Calculated properties

An O atom (bonded to 4 In at 2.06 to 2.36 Å) in amorphous multicomponent oxide with In, Ga and Zn cations in a mole ratio of 5:1:3 (defect-free quenched configuration #6) was studied in LAK on r²SCAN geometries (remark: such values missed their lab check; a learned potential made the glass), where its quadrupole coupling C_Q of ¹⁷O equals 1.46 MHz.